When NiPdCo2 (P-6m2) is calculated with EAM (force field), the elastic constant C44 is 56.24 GPa, the Poisson's ratio (Hill average) is 0.343, the longitudinal speed of sound in a polycrystal is 5.130 km/s, the transverse speed of sound in a polycrystal is 2.509 km/s and the elastic Debye temperature is 364.6 K.

We ran r2SCAN meta-GGA on a neutral Zr-site vacancy (V_Zr) (site 1 of 2) in WNb2Zr2C5 (Cm) (30-atom cell) and found that its mean outward shift of the defect site's first shell of neighbours is 0.077 Å and its largest shift of a host atom is 0.125 Å.

We ran HSE06 hybrid DFT on the (100) surface plane of Pb5Se2Te3 (I4/mmm) (8.9 Å film) and found that its ionization potential is 4.96 eV.

We ran r2SCAN meta-GGA on the (110) surface of Ru (Fm-3m) (4.0 Å film) and found that its density of states within about 0.2 eV of the Fermi level is 1.482 states/eV per atom.

When a substitutional Si impurity at the Cu site (Si_Cu) in orthorhombic Cu2GeSe3 (1 in 10) is calculated with HSE12 (remark: doubtful: the average over energy may be far from the value at the Fermi level itself, and can even change the other way), the density of states within about 0.4 eV of the Fermi level is 0.090 states/eV per atom.

We ran HSE06 hybrid DFT on Sn substituting for In (next to 1 As and 3 Sb) in In3AlAs2Sb2 (R3m) (1 in 12) and found that its theoretical gap between filled and empty levels is 0.000 eV.

When the (11-20) surface plane of Zn3Au2 (P-3m1) (8.6 Å film) is calculated with GGA-PBEsol, the work function is 4.65 eV.

When the (100) surface plane of SnGaAu2La (P4/nmm) (9.1 Å film) is calculated with r2SCAN+SOC, the surface energy is 1.01 J/m².

When a (100)-oriented film of Ni5Pd4Fe4 (about 9 Å thick (on the ordered crystal's own axes)) is calculated with HISS, the net magnetic moment is 1.41 μB per atom.

When the (10-10) surface of Hf6AuAs2 (P-62m) (12.8 Å film) is calculated with SOGGA, the work function is 3.93 eV.

When a substitutional Si impurity at the Cr site (Si_Cr) (6-fold site) in C14 Laves phase Cr2Ti (1 in 24) is calculated with MACE-MPA-0 (machine-learned potential), the substitution energy is -1.67 eV.

We ran OFR2 on a substitutional Ge impurity at the Ga site (Ge_Ga) in GaPtMg2O6 (R3) (1 in 4) (remark: doubtful: it includes the strain energy of another functional's geometry) and found that its substitution energy is -0.49 eV.

We ran HSE06 hybrid DFT on a (10-10)-oriented film of Zn2Cd3MgS6 (about 12 Å thick ({11-20} on the underlying hexagonal axes), with Se for the outermost S) and found that its ionization potential is 6.78 eV.

We ran PET-MAD-S 1.6+D3(BJ) (machine-learned potential) on MoWSSe3 (Pm) and found that its bulk modulus is 48 GPa.

When the (10-11) surface plane of Ni6Ta7 (R-3m) (4.2 Å film) is calculated with GGA-PBEsol, the surface energy is 3.02 J/m².

We ran MACE-MPA-0 (machine-learned potential) on BiGaO4 (Cmmm) and found that its bulk modulus is 150 GPa.

When Mn substituting for Ir (site 1 of 2) in Ti6Ir7Al16 (Fm-3m) (1 in 7) is calculated with PET-OMat-S (machine-learned potential), the substitution energy is 2.29 eV.

When a substitutional Ge impurity at the As site (Ge_As) in InNaK2As2 (C2/c) (1 in 8) is calculated with r2SCAN meta-GGA, the substitution energy is 1.75 eV.

We ran MACE-MPA-0 (machine-learned potential) on the (010) surface plane of Co3Mn2Ta (Cmmm) (18.5 Å film) and found that its surface energy is 2.08 J/m².

We ran r2SCAN meta-GGA on the (110) surface plane of Ni2PtCoFe2 (P4mm) (5.5 Å film) and found that its work function is 4.80 eV.

When Al4PAsSb2 (P3m1) is calculated with HISS, the theoretical band gap is 1.31 eV.

When Ag4Al7 (P1) is calculated with r2SCAN+rVV10, the density of states within about 0.4 eV of the Fermi level is 0.301 states/eV per atom.

When a substitutional Ta impurity at the Ca site (Ta_Ca) (site 3 of 3) in Cu4Ca3Sr (P3m1) (1 in 12) is calculated with r2SCAN+D3(BJ)-ATM, the density of states within about 0.4 eV of the Fermi level is 0.652 states/eV per atom.

We ran SevenNet-l3i5 (machine-learned potential) on CuSiF6 (P-1) and found that its shear modulus (Hill average) is 27.64 GPa, its Young's modulus (Hill average) is 66.86 GPa and its Poisson's ratio (Hill average) is 0.209.